{"compound": "Ni2CoFe2", "space_group": "R-3m, rhombohedral", "method": "EAM (force field)", "bulk elastic modulus [GPa]": 152}
{"compound": "AuIrTi", "space_group": "C2/m, monoclinic", "system": "(100) surface plane, thickness t = 17.4 Å", "method": "optB88-vdW", "work function [eV]": 4.67}
{"compound": "NiZnAs", "space_group": "P4/nmm", "system": "(001) surface, 22.1 Å film", "method": "HSE", "work function [eV]": 4.49}
{"compound": "Sb4S2SeTe3", "space_group": "Cm, monoclinic", "method": "HISS+SOC", "computed band-gap energy [eV]": 0.73}
{"compound": "BiIn2Ti5", "space_group": "I4/mmm, tetragonal", "system": "(100) surface plane, thickness t = 4.2 Å", "method": "HISS", "average DOS within approximately ±0.2 eV of the Fermi level [states/eV per atom]": 0.513}
{"compound": "CdAg2GeTe4", "space_group": "I-4, tetragonal", "method": "mTASK", "directional harmonic mean hole mass ⟨1/mh*⟩⁻¹ [m0]": 0.221}
{"compound": "Sn4S4TeSe3", "space_group": "Pm, monoclinic", "method": "r²SCAN+D3(BJ)", "mean nearest-neighbour (NN) distance of selenium for a coordination number of 3 [Å]": 2.701, "mean nearest-neighbour (NN) distance of tellurium for a coordination number of 3 [Å]": 2.871}
{"compound": "Sr3PSb", "space_group": "Pmmn, orthorhombic", "method": "r²SCAN", "computed band-gap energy [eV]": 1.14}
{"compound": "PdPtS4", "space_group": "P21/c, monoclinic", "system": "neutral platinum on the palladium site, 24-atom simulation cell, with respect to the elemental phases", "method": "HSE", "remark": "doubtful: it includes the strain energy of another functional's geometry", "energy of formation [eV]": -0.10}
{"compound": "strontium metatantalate", "space_group": "C2/m, monoclinic", "system": "(010) surface plane, thickness t = 7.7 Å", "observed": "bulk SrTa2O6 (orthorhombic, Pnma): band gap 4.4 eV", "method": "HSEsol", "computed min. direct gap [eV]": 5.246}
{"compound": "MgKRbH4", "space_group": "I4mm, tetragonal", "system": "neutral potassium on the rubidium site, 63-atom simulation cell, with respect to the elemental phases", "method": "PBEsol+D3(BJ)", "remark": "doubtful: it includes the strain energy of another functional's geometry", "energy of formation [eV]": 0.00}
{"compound": "IrSbP", "space_group": "P21/c, monoclinic", "system": "(010) surface plane, thickness t = 12.3 Å", "method": "r²SCAN", "E_vac − E_VBM [eV]": 5.04}
{"compound": "CuAg2SbS4", "space_group": "I-42m, tetragonal", "system": "sulfur-site chlorine, 1 out of 16", "method": "HSE", "average DOS within approximately ±0.4 eV of the Fermi level [states/eV per atom]": 0.170}
{"compound": "PtCoFe2", "space_group": "I-4m2, tetragonal", "system": "(100) surface plane, thickness t = 5.4 Å", "method": "HSE", "computed band-gap energy [eV]": 0.00}
{"compound": "WRu3CoSi5", "space_group": "P4mm", "system": "(110) surface, 8.2 Å film", "method": "HSE", "average DOS within approximately ±0.2 eV of the Fermi level [states/eV per atom]": 0.334}
{"compound": "Al7Cu", "space_group": "Fm-3m, cubic", "system": "copper-site silver, Ag doping level: 12.5%", "method": "r²SCAN+SOC", "remark": "doubtful: the k-mesh, or the interpolation on it, may be too coarse", "average DOS within approximately ±0.4 eV of the Fermi level [states/eV per atom]": 0.343}